Simulation summary

Task: estimate the DFT (LDA) result for monoclinic ZnPb5Se6 (C2/m) (using the CdPb5Se6 cell parameters).
Answer: calculated electronic band gap 0.83 eV

Task: estimate the DFT (LDA) result for SeAsPO6F2 (P3).
Answer: calculated electronic band gap 2.93 eV

Q: What does hybrid DFT (HSE06) give for hexagonal Zr4O2SbS (P-6m2) (using the Zr4C2SbS cell parameters)?
A: The calculated electronic band gap is 0.00 eV.

Q: What does r2SCAN+D3(BJ) give for tetragonal Ca2SrTi2O7 (I4/mmm) (using the Ca2SrHf2O7 cell parameters)?
A: The calculated electronic band gap is 1.97 eV.